Simulation summary

A sheet of TaVO5 in P21/m (1 layer) was studied in PBE+D3(BJ), where its formation energy equals -2.46 eV per atom.